{"formula": "C dopant in GaN", "xc": "VASP (PBE+U)", "level above the valence edge [eV]": 0.8810, "log10 of the hole capture coefficient [cm³/s]": -6.81, "DLTS peak temperature [K]": 402, "luminescence energy [eV]": 2.05}